First-principles data

Ru(10-11) slab with a single P-for-Ru substitution at 4.4 Å depth by r2SCAN+rVV10 on rescaled rev-vdW-DF2 geometries (remark: the same calculation in rev-vdW-DF2 missed its lab check on pure metals) → substitution energy (P taken from gaseous PH3 minus 3/2 H2, Ru returned to solid Ru) 0.35 eV